Calculated properties

When Mo13NbTa2 (P4/mmm) is calculated with MACE-MPA-0 (machine-learned potential), the ΔHf is -0.08 eV/atom.
When ilmenite-type zinc metagermanate is calculated with r2SCAN+rVV10, the calculated widest DOS gap near the Fermi level EF is 3.223 eV and the calculated energy gap between occupied and unoccupied states is 3.223 eV.